According to PBEsol on HSE06 bands + spin-orbit coupling, Al2NP (Pmc21, No. 26) ([010] axis strained uniaxially by -3%) has a directionally averaged electron mobility at 300 K of 801.8 cm² V⁻¹ s⁻¹, an electron mobility μe in the loading direction at T = 300 K of 724.3 cm² V⁻¹ s⁻¹, a mean electron mobility transverse to the applied stress at 300 K of 840.6 cm² V⁻¹ s⁻¹, a μh (300 K, directional average) of 105.8 cm² V⁻¹ s⁻¹, a hole mobility along the stress direction at 300 K of 10.18 cm² V⁻¹ s⁻¹ and an average hole mobility perpendicular to the stress at 300 K of 153.5 cm² V⁻¹ s⁻¹. According to PBEsol on HSE06 bands + spin-orbit coupling, MgZn2O3 (P3m1) (+3% biaxial strain in the (0001) plane) has a directionally averaged electron mobility at 300 K of 277.5 cm² V⁻¹ s⁻¹, an electron mobility (strain-plane average, 300 K) of 286.8 cm² V⁻¹ s⁻¹ and a μe at 300 K (⊥ strained plane) of 258.9 cm² V⁻¹ s⁻¹. According to PBEsol on HSE06 bands + spin-orbit coupling, ordered GaTe0.5Se0.5 (R3m, No. 160) ((0001) biaxial strain, ε = +3%) has a directionally averaged electron mobility at 300 K of 988.8 cm² V⁻¹ s⁻¹, an electron mobility (strain-plane average, 300 K) of 803.4 cm² V⁻¹ s⁻¹, a μe at 300 K (⊥ strained plane) of 1360 cm² V⁻¹ s⁻¹, a μh (300 K, directional average) of 210.8 cm² V⁻¹ s⁻¹, an average μh in the strain plane at 300 K of 100.2 cm² V⁻¹ s⁻¹ and a mobility of holes along the normal to the strained plane at T = 300 K of 431.9 cm² V⁻¹ s⁻¹. According to PBEsol on HSE06 bands + spin-orbit coupling, ordered Ge0.25Si0.75 (Pmma, No. 51) ([100] axis strained uniaxially by -1%) (remark: doubtful) has a directionally averaged electron mobility at 300 K of 614.7 cm² V⁻¹ s⁻¹, an electron mobility μe in the loading direction at T = 300 K of 613.7 cm² V⁻¹ s⁻¹, a mean electron mobility transverse to the applied stress at 300 K of 615.2 cm² V⁻¹ s⁻¹, a μh (300 K, directional average) of 2475 cm² V⁻¹ s⁻¹, a hole mobility along the stress direction at 300 K of 5034 cm² V⁻¹ s⁻¹ and an average hole mobility perpendicular to the stress at 300 K of 1196 cm² V⁻¹ s⁻¹. At the PBEsol on HSE06 bands + spin-orbit coupling level, scandium gallium aluminum nitride (ScGaAlN3) (P3m1, No. 156) shows a directionally averaged electron mobility at 300 K of 222.7 cm² V⁻¹ s⁻¹, a mobility of electrons within the basal plane at T = 300 K of 228.1 cm² V⁻¹ s⁻¹, an electron mobility parallel to c at 300 K of 211.8 cm² V⁻¹ s⁻¹, an electron mobility (strain-plane average, 300 K) of 228.1 cm² V⁻¹ s⁻¹, a μe at 300 K (⊥ strained plane) of 211.8 cm² V⁻¹ s⁻¹ and a μh (300 K, directional average) of 104.4 cm² V⁻¹ s⁻¹. At the PBEsol on HSE06 bands + spin-orbit coupling level, ordered Ga0.5Al0.5Sb (R3m, No. 160) (pressure: 1 GPa) shows a directionally averaged electron mobility at 300 K of 9015 cm² V⁻¹ s⁻¹, a mobility of electrons within the basal plane at T = 300 K of 10180 cm² V⁻¹ s⁻¹, an electron mobility parallel to c at 300 K of 6685 cm² V⁻¹ s⁻¹, a μh (300 K, directional average) of 625.5 cm² V⁻¹ s⁻¹, a mobility of holes parallel to the basal plane at T = 300 K of 617.9 cm² V⁻¹ s⁻¹ and a 300 K hole mobility along the crystallographic c axis of 640.6 cm² V⁻¹ s⁻¹. When Ga0.5Al0.5Sb (alloy, F-43m) is measured, the electron mobility is 119 cm²/(V s) (film, 4.1e+17 carriers per cm³, 300 K, Hall mobility, n-type, Te-doped, in the dark). According to PBEsol on HSE06 bands + spin-orbit coupling, AsGa3P2 (P3m1, No. 156) ((0001) biaxial strain, ε = -3%) has a directionally averaged electron mobility at 300 K of 216.0 cm² V⁻¹ s⁻¹, an electron mobility (strain-plane average, 300 K) of 155.1 cm² V⁻¹ s⁻¹, a μe at 300 K (⊥ strained plane) of 337.6 cm² V⁻¹ s⁻¹, a μh (300 K, directional average) of 554.7 cm² V⁻¹ s⁻¹, an average μh in the strain plane at 300 K of 773.6 cm² V⁻¹ s⁻¹ and a mobility of holes along the normal to the strained plane at T = 300 K of 116.9 cm² V⁻¹ s⁻¹. At the PBEsol on HSE06 bands + spin-orbit coupling level, CsNaZn2P2 (P-3m1) shows a directionally averaged electron mobility at 300 K of 70.70 cm² V⁻¹ s⁻¹, a mobility of electrons within the basal plane at T = 300 K of 85.74 cm² V⁻¹ s⁻¹, an electron mobility parallel to c at 300 K of 40.62 cm² V⁻¹ s⁻¹, a μh (300 K, directional average) of 51.16 cm² V⁻¹ s⁻¹, a mobility of holes parallel to the basal plane at T = 300 K of 74.96 cm² V⁻¹ s⁻¹ and a 300 K hole mobility along the crystallographic c axis of 3.567 cm² V⁻¹ s⁻¹. At the PBEsol on HSE06 bands + spin-orbit coupling level, Al2AsGaP2 (I-4m2, No. 119) shows a directionally averaged electron mobility at 300 K of 391.1 cm² V⁻¹ s⁻¹, a mobility of electrons within the basal plane at T = 300 K of 393.5 cm² V⁻¹ s⁻¹, an electron mobility parallel to c at 300 K of 386.5 cm² V⁻¹ s⁻¹, an electron mobility (strain-plane average, 300 K) of 393.5 cm² V⁻¹ s⁻¹, a μe at 300 K (⊥ strained plane) of 386.5 cm² V⁻¹ s⁻¹ and a μh (300 K, directional average) of 181.6 cm² V⁻¹ s⁻¹. At the PBEsol on HSE06 bands + spin-orbit coupling level, magnesium boron nitride (P4/mmm, No. 123) shows a directionally averaged electron mobility at 300 K of 176.2 cm² V⁻¹ s⁻¹, a mobility of electrons within the basal plane at T = 300 K of 212.1 cm² V⁻¹ s⁻¹, an electron mobility parallel to c at 300 K of 104.4 cm² V⁻¹ s⁻¹, an electron mobility (strain-plane average, 300 K) of 212.1 cm² V⁻¹ s⁻¹ and a μe at 300 K (⊥ strained plane) of 104.4 cm² V⁻¹ s⁻¹. At the PBEsol on HSE06 bands + spin-orbit coupling level, zirconium platinum germanide (ZrPtGe) (F-43m, No. 216) (pressure: 6 GPa) shows a directionally averaged electron mobility at 300 K of 69.56 cm² V⁻¹ s⁻¹ and a μh (300 K, directional average) of 187.8 cm² V⁻¹ s⁻¹. According to PBEsol on HSE06 bands + spin-orbit coupling, BeZnS2 (R3m) (remark: doubtful) has a directionally averaged electron mobility at 300 K of 161.0 cm² V⁻¹ s⁻¹, a mobility of electrons within the basal plane at T = 300 K of 149.6 cm² V⁻¹ s⁻¹, an electron mobility parallel to c at 300 K of 183.9 cm² V⁻¹ s⁻¹, an electron mobility (strain-plane average, 300 K) of 149.6 cm² V⁻¹ s⁻¹, a μe at 300 K (⊥ strained plane) of 183.9 cm² V⁻¹ s⁻¹ and a μh (300 K, directional average) of 66.09 cm² V⁻¹ s⁻¹. According to PBEsol on HSE06 bands + spin-orbit coupling, the Zr-Pt-Sn compound ZrPtSn (F-43m, No. 216) ([001] axis strained uniaxially by +1.5%) has a directionally averaged electron mobility at 300 K of 92.37 cm² V⁻¹ s⁻¹, an electron mobility μe in the loading direction at T = 300 K of 97.49 cm² V⁻¹ s⁻¹, a mean electron mobility transverse to the applied stress at 300 K of 89.81 cm² V⁻¹ s⁻¹, a μh (300 K, directional average) of 153.0 cm² V⁻¹ s⁻¹, a hole mobility along the stress direction at 300 K of 139.0 cm² V⁻¹ s⁻¹ and an average hole mobility perpendicular to the stress at 300 K of 160.0 cm² V⁻¹ s⁻¹. According to PBEsol on HSE06 bands + spin-orbit coupling, ordered Ge0.5Si0.5C (R3m, No. 160) (pressure: 5 GPa) (remark: doubtful) has a directionally averaged electron mobility at 300 K of 942.1 cm² V⁻¹ s⁻¹, a mobility of electrons within the basal plane at T = 300 K of 832.5 cm² V⁻¹ s⁻¹, an electron mobility parallel to c at 300 K of 1162 cm² V⁻¹ s⁻¹, a μh (300 K, directional average) of 334.0 cm² V⁻¹ s⁻¹, a mobility of holes parallel to the basal plane at T = 300 K of 474.8 cm² V⁻¹ s⁻¹ and a 300 K hole mobility along the crystallographic c axis of 52.37 cm² V⁻¹ s⁻¹. According to PBEsol on HSE06 bands + spin-orbit coupling, ordered Mg0.5Zn0.5O (P4/mmm, No. 123) ([110] axis strained uniaxially by -1%) has a directionally averaged electron mobility at 300 K of 321.3 cm² V⁻¹ s⁻¹, an electron mobility μe in the loading direction at T = 300 K of 326.8 cm² V⁻¹ s⁻¹ and a mean electron mobility transverse to the applied stress at 300 K of 318.5 cm² V⁻¹ s⁻¹. According to PBEsol on HSE06 bands + spin-orbit coupling, cubic dicalcium stannide (Fm-3m, No. 225) has a directionally averaged electron mobility at 300 K of 136.7 cm² V⁻¹ s⁻¹, an electron mobility μe in the loading direction at T = 300 K of 136.7 cm² V⁻¹ s⁻¹, a mean electron mobility transverse to the applied stress at 300 K of 136.7 cm² V⁻¹ s⁻¹, a μh (300 K, directional average) of 12.03 cm² V⁻¹ s⁻¹, a hole mobility along the stress direction at 300 K of 12.03 cm² V⁻¹ s⁻¹ and an average hole mobility perpendicular to the stress at 300 K of 12.03 cm² V⁻¹ s⁻¹.